Simulation summary

Crystal  Space group  System  Method  Result
Ti-Ta-Nb compound TiTa2Nb2  C2/m  -  GGA-PBEsol  formation energy 0.02 eV/atom
magnesium copper indium sulfide Mg2CuInS4  I-42m  bismuth on the sulfur site, 1 out of 16  HSE  theoretical largest spacing between adjacent energy levels near the Fermi level 0.657 eV; theoretical HOMO-LUMO energy gap ΔE_HL 0.000 eV; total magnetic moment per cell 1 Bohr magnetons; maximum local spin moment 0.328 Bohr magnetons
Zr-V-W compound Zr2V3W  R-3m  neutral missing zirconium atom, supercell of 24 atoms  BEEF-vdW  density of states within about 0.4 eV of the Fermi energy 1.442 states/eV per atom
ZrNbRuC  P-6m2  (11-20) surface, 7.8 Å film  HSE  theoretical bandgap energy 0.00 eV